DFT results

N vacancy with added OH near the interface of Si3N4 on the polar faces of GaN, 1.2 Å deep in a-Si3N4 on Ga-face GaN (0001), interface 1; r²SCAN (remark: one site in one model; shallow levels aren't counted; the passivant doesn't stay bonded at the defect); equilibrium charge state with E_F = E_VBM of GaN 2 e; stable charge q at the GaN conduction-band edge Fermi level position 0.00 e
an N vacancy with added H near the interface of Al2SiO5 on GaN(0001), 1.5 Å into the GaN from interface 1, the Ga face, (0001), of GaN against Al2SiO5; HISS (remark: one site in one model; shallow levels aren't counted; the passivant doesn't stay bonded at the defect; includes a wider rearrangement of the stack; its depth differs with its charge); equilibrium charge state with E_F = E_VBM of GaN 4 e; stable charge q at the GaN conduction-band edge Fermi level position 0.00 e
O on N's site with added H near the interface of Al2O3 on GaN(0001), distance from interface 1 0.9 Å, within GaN, (0001) Ga-face in contact with Al2O3; TASK (remark: one site in one model; shallow levels aren't counted); equilibrium charge state with E_F = E_VBM of GaN 2 e; stable charge q at the GaN conduction-band edge Fermi level position 0.00 e
C_Ga defect near the interface of SiO2 with the polar faces of GaN, distance from interface 1 3.7 Å, within GaN, (0001) Ga-face in contact with SiO2; HSE06 (remark: one site in one model; shallow levels aren't counted); equilibrium charge state with E_F = E_VBM of GaN 2 e; stable charge q at the GaN conduction-band edge Fermi level position -1 e